amorphous In-Ga-Zn oxide (In:Ga:Zn = 2:1:2), O atom (of those within 4 Å) whose 1s level changes most at an O vacancy (charge 0) | r²SCAN with a full core hole (remark: such values missed their lab check; a learned potential made the glass; some sites may ionize in a larger cell) | O K-edge onset shift relative to the same atom without the defect, averaged over 16 sites -0.28 eV | lowest value over 16 sites of the oxygen K-edge X-ray absorption onset shift, referenced to the same atom without the defect -1.26 eV | O K-edge absorption onset shift relative to the same atom without the defect, maximum over 16 sites 0.33 eV | 1σ spread in the O K-edge onset shift across 16 sites 0.35 eV | E_onset(defect) − E_onset(defect-free) for the O K edge of the same atom, averaged over the 4 sites bound to 2 Ga and 1 Zn -0.28 eV | E_onset(defect) − E_onset(defect-free) for the O K edge of the same atom, averaged over the 4 sites bound to 2 In and 2 Zn 0.00 eV
C2H6 adsorbed on bare MgO(100), coverage 0.71 per nm², intact | rev-vdW-DF2//r²SCAN+rVV10 | E_slab+ads − E_slab − E_ads,free -0.19 eV
Si0.5Ge0.5(100)-(2×1) with the dangling bond of every dimer atom saturated by one H, F atom (in CF2; bonded to C; one of 2 alike) of reacted CF2 (inserted into a surface Ge-Si bond), coverage 0.82 per nm² | HSE06 ΔSCF on r²SCAN+rVV10 geometries (remark: not checked against measurements; one random arrangement of the alloy; other products may be lower) | F 1s binding energy shift relative to F bonded to C in gas-phase CF2 -4.81 eV
4H-CSi in P63mc, no. 186, B_C-v_C, in the lowest form on its migration path | DFT-PBEsol (remark: a rival form or path lies close; not checked against measurements) | relaxation volume at charge +1, Fermi level at the top of the valence band 3.9 Å3 | relaxation volume in charge state +1 with the Fermi level at the conduction band minimum 4.1 Å3